Compound, Space group, System, Functional, Remark, Surface formation energy [J/m^2]
CuAu-type InGaAs2, -, (110) facet, r2SCAN meta-GGA, -, 0.77
Fe4Co3Si, R-3m, (11-20) facet, r2SCAN meta-GGA, -, 2.51
In23NbSb8S48, Pm, (101) facet, r2SCAN meta-GGA, may be polar, 0.15
Ni3Al2Si3, P4/nmm, "(101) facet, spin polarisation off", r2SCAN meta-GGA, -, 1.59
K2Ge2SiO7, P-42_1m, (001) facet, r²SCAN+rVV10, -, 0.59
Th3N3BrF2, R-3m, (0001) surface, r²SCAN+rVV10, -, 0.16
LiMgMnIn13GaAs16, P1, (01-1) surface, r²SCAN+rVV10, -, 0.69
SrSn2Se5, Cmcm, (010) facet, r²SCAN+rVV10, -, 0.48
KBa7Bi3Te3, R3, (13-41) facet, r²SCAN+rVV10, -, 0.62
V2Hg2C, P-3m1, (0001) facet, r2SCAN meta-GGA, -, 0.77
TlSr16Bi8Sc6RhO48, P-1, (11-1) facet, r2SCAN meta-GGA, -, 1.22
ReAu11Bi6Sb12Te6, P3, (20-21) facet, r2SCAN meta-GGA, -, 0.47
Mg5TeSe4, R3m, (01-12) facet, r²SCAN+rVV10, -, 0.70
Sr5Bi3O, I4/mcm, (100) facet, r²SCAN+rVV10, -, 0.61
Zr26N27, Fm-3m, (100) facet, r2SCAN meta-GGA, -, 1.46
Sc2Co3Ga, P6_3/mmc, (0001) facet, r2SCAN meta-GGA, -, 1.75